DFT results

bare Cu(100), surface Cu atom (bonded to H and 8 Cu, and to Si of the adsorbate; 0.1 Å above the adsorbate-free surface's top heavy atom; one of 3 alike) beside reacted trisilylamine (split into H8NSi3 (on Cu) and H (on Cu)), coverage 0.99 per nm² by RPBE ΔSCF on r2SCAN+rVV10 geometries (remark: its lab check passed, but had no case like this; other products may be lower) -> EB(Cu 2p3/2) (EF = 0, calibrated to one experimental line) 933.00 eV, ΔEB(Cu 2p3/2) relative to the substrate line 0.19 eV